First-principles data

rev-vdW-DF2 run on α-cristobalite SiO2(101) with 4.9 single silanols per nm², band of the antisymmetric deformation of CH3 bonded to In (4 modes per cell) at the reacting site after the step Hf-O-H* + InMe3 → Hf-O-InMe2* + CH4 (earlier: HfCl4 binds at O-H and loses Cl as HCl, then H2O replaces the grafted group's Cl with OH, releasing HCl (three times)), 1.6 nm² cell (remark: such values missed their lab check in r2SCAN+rVV10; the product may have lower forms) finished: ω_harm (intensity-weighted mean) = 1404 cm^-1